{"formula": "Ca2La4In2SO", "sg": "I4/mmm, tetragonal", "xc": "DFT (PBEsol)", "electronic density of states near the Fermi level (within about 0.4 eV) [states/eV per atom]": 0.632, "highest zone-center phonon frequency of the computed cell [1/cm]": 363.8}